tetragonal (P42/nmc) HfO2 with V on 3.12% of the cation sites and N on 1.56% of the anion sites, stress-free, one quasi-random Hf31VO63N cell
functional: HSE06 on r2SCAN+rVV10 geometries
remark: the same calculation in r2SCAN+rVV10 missed its lab check; the tetragonal cell is distorted, and is tetragonal only on average
energy relative to the polar Pca21 phase: 50.8 meV per formula unit

β-Si3N4(0001) terminated with 6.0 Cl/nm² and 6.0 NH/nm², reaction Cl* + BuSH → SBu* + HCl (BuSH = butanethiol), A = 1.50 nm² per cell
functional: rev-vdW-DF2//r2SCAN+rVV10
remark: not checked against measurements
reaction energy (from the separated reactants to the adsorbed products): 0.00 eV
reaction energy (from the separated reactants to the separated products): 0.22 eV
desorption energy of the gaseous product: 0.21 eV